First-principles data

With PET-OMAD-S (machine-learned potential), we obtain for ordered Sn1.5Si1.5C2 (space group No. 44) a V/N of 15.4 Å³ per atom.
Calculations on YTi2Ge4 (space group No. 71) with HSE06 yield a V/N of 18.4 Å³ per atom.